Computed values

LAK on r2SCAN geometries predicts that an O atom (bonded to 1 In, 2 Ga and 1 Zn; 3.65 Å from the defect) at interstitial H (charge +1; as a hydroxyl; nearest metals In at 2.4 Å, In at 2.6 Å, Ga at 2.9 Å, In at 3.0 Å and Ga at 3.1 Å) in glassy InGaZnO$_{4}$ (remark: such values missed their lab check; a learned potential made the glass) has a quadrupole coupling C_Q of ¹⁷O of 2.78 MHz.
DFT-r2SCAN gives the 7 In atoms in amorphous In-Ga-Zn-O (In:Ga:Zn = 1:3:6) (defect-free, quenched sample 1) (remark: such values missed their lab check, which had only other elements; a learned potential made the glass) a mean size of the quadrupole coupling C_Q of ¹¹⁵In (over all) of 182 MHz, a mean size of the quadrupole coupling C_Q of ¹¹⁵In (over the 3 bonded to 5 O) of 234 MHz and a mean size of the quadrupole coupling C_Q of ¹¹⁵In (over the 3 bonded to 6 O) of 115 MHz.
RPBE-D3//r2SCAN+rVV10 predicts that Si(OEt)4 adsorbed on bare Si(100), with buckled dimers (p(2×2)) (coverage 0.85 per nm², reacted: split into SiC6H15O3 (on Si) and C2H5O (on Si), 1 Si-O and 1 C-H bonds opened and 1 Si-H bond formed) (remark: the same calculation in r2SCAN+rVV10 missed its lab check; other products may be lower) has a reactive adsorption energy from the gas (negative if exothermic) of -1.71 eV.
ωB97M-V//ωB97X-D3(BJ) predicts that the gas-phase dissociation C2H6⁺ → C2H5⁺ + H (parent molecule: ethane) (remark: not checked against measurements) has a dissociation energy at 0 K of 0.96 eV.
ωB97M(2)//PBE0-D3(BJ) predicts that the gas-phase reaction POCl3 + NH3 → POCl2(NH2) + HCl (remark: not checked against measurements) has a reaction enthalpy at 298 K of -26.6 kJ/mol.
DFT-r2SCAN predicts that an O atom (bonded to 1 Ga and 2 Zn; 2.69 Å from the defect) at an O vacancy holding one H (charge +1; as H on metal; the missing O was bonded to 2 In and 1 Zn; nearest metals In at 2.0 Å, Zn at 2.1 Å, In at 2.1 Å, Ga at 3.5 Å and In at 3.5 Å) in amorphous In-Ga-Zn-O (In:Ga:Zn = 4:2:3) (remark: not checked against measurements; a learned potential made the glass; without the cell's charged background, about 0.2 eV higher per unit of positive charge; with the core hole its sign may differ) has an initial-state O 1s binding-energy shift (relative to its element's mean in the defect-free film) of -0.14 eV and an initial-state O 1s binding-energy shift (relative to the same atom without the defect) of 0.37 eV.
r2SCAN+rVV10 with PBEsol's Born charges and ε∞ predicts that rutile TiO2 with 2 Sr for Ti and 2 O vacancies in 8 formula units (lowest arrangement found, stress-free, space group P1, the ideal rutile cell's axes a ≤ b, single domain at 0 K and fixed strain) (remark: this method missed its lab check; the rutile cell is probably only metastable; the rutile cell is partly reconstructed; functionals give different forms of the rutile cell; undoped rutile TiO2 comes out much too soft) has a mean static permittivity of 22.5, a static permittivity along a of 21.6, a static permittivity along b of 21.4 and a static permittivity along c of 24.6.
DFT-r2SCAN predicts that Re at the Mo(110)/Si-terminated 3C-SiC(111) coincidence interface (one solute atom per 0.84 nm², matched at 6:5 surface cells, rotated by 19.5°, SiC strained by 2.3% and 0.2%) (remark: not checked against measurements; an idealized interface, with no sites tried inside the SiC) has a segregation energy from a substitutional site in bulk Mo (negative if bound) (most stable site) of -0.20 eV.
scalar-relativistic r2SCAN predicts that an isolated pair of neutral Mo and W atoms (lowest electronic state found, the interaction energy over the bare nuclei's repulsion) (remark: not checked against measurements; lacks spin-orbit coupling, which matters here) has a screening function (1.1 Å apart) of 0.00313, a screening function (1.2 Å apart) of 0.00200, a screening function (1.3 Å apart) of 0.00123, a screening function (1.4 Å apart) of 0.000709, a screening function (1.5 Å apart) of 0.000359 and a screening function (1.6 Å apart) of 0.000133.
ωB97M-V/SMD//B3LYP-D4 with no outer waters gives [TiF$_{5}$(H$_{2}$O)]2- in aqueous media (octahedral, doublet) a lowest Wiberg bond order from Ti to F of 0.42, a highest Wiberg bond order from Ti to F of 0.55 and a Wiberg bond order from Ti to water of 0.22.
r2SCAN + harmonic transition-state theory gives O hopping between interstitial positions in hexagonal TiB$_{2}$ (titanium diboride) (No. 191) (in the fastest direction, within the (001) plane, under 1 bar of O2, as if the solution stayed dilute and no compound formed) (remark: not checked against measurements) a log10 of the permeability in atoms/(m s) (100 °C) of -26.7, a log10 of the permeability in atoms/(m s) (400 °C) of -7.1 and a log10 of the permeability in atoms/(m s) (800 °C) of 2.0.
binary-encounter-Bethe (BEB) theory on Hartree-Fock orbitals with an ωB97M-V threshold predicts that gaseous GeF3(NH2) (name: aminotrifluorogermane) (remark: not checked against measurements) has a total electron-impact ionization cross section at 12 eV of 0.0189 Å², a total electron-impact ionization cross section at 15 eV of 0.249 Å², a total electron-impact ionization cross section at 20 eV of 0.950 Å², a total electron-impact ionization cross section at 30 eV of 3.26 Å², a total electron-impact ionization cross section at 50 eV of 5.79 Å² and a total electron-impact ionization cross section at 70 eV of 6.84 Å².
DFT-r2SCAN gives the heterostructure of two (110)-oriented body-centered cubic molybdenum leads separated by 4 atomic planes of (001)-oriented TaC in the rock-salt structure (listed from the bottom up, matched at 7:5:7 surface cells, strained by up to 0.8%, each crystal's close-packed rows turned from the last one's by 9° then 9°) (remark: an idealized interface) an interlayer spacing (between the lower Mo and the TaC) of 2.18 Å, a shortest Mo-C distance (between the lower Mo and the TaC) of 2.14 Å and a shortest Mo-Ta distance (between the lower Mo and the TaC) of 2.63 Å.
PBE0-D3(BJ)//ωB97X-D3(BJ) gives the gas-phase dissociation SiH3(SiMe3) → SiH3 + SiMe3 (remark: not checked against measurements) a bond dissociation energy at 0 K of 3.25 eV.
DFT-PBEsol predicts that a pseudomorphic Pt overlayer on Au(111) (remark: the same calculation in r2SCAN+rVV10 missed its lab check on wetting; the program warned about an electronic state) has a binding energy per atom of the first monolayer against free atoms (positive if bound) of 5.95 eV.
r2SCAN+rVV10 predicts that the reaction Zr-O + NH3 → Zr-NH2 + H-O of one molecule with one Zr-O bond in ZrO$_{2}$ with an amorphous structure (at one 2.02 Å bond picked as typical, with the attacked Zr bonded to 7 O, and the leaving O to 3 Zr at angles of 107° and 145° to the bond, in the product) (remark: a learned potential made the glass; other bonds change too; the attacked bond doesn't fully break) has a distance from the attacked Zr to the leaving O of 2.05 Å, a distance from the attacked Zr to the molecule's N of 2.25 Å, a distance from the molecule's N to the transferred H of 3.53 Å and a distance from the leaving O to the transferred H of 0.97 Å.